First-principles data

Within LDA, AlBa2PSi (#11) (remark: doubtful: it includes the strain energy of another functional's geometry) is found to have an energy of formation of -0.62 eV per atom.
Within r2SCAN+D3(BJ), a sheet of I2NbSeTe (#12) (2 layers) is found to have an ionization potential of 5.02 eV.